Calculated properties

Crystal	Case	Functional	Mean N–Si distance (defect N to 4 Si neighbours) [angstrom]	Total magnetic moment (spin contribution) [μB]
4H-silicon carbide	nitrogen–sulfur complex (Nᵢ–S_C), 4H structure, net charge -1, Cs-symmetric geometry	DFT (r2SCAN)	1.774	0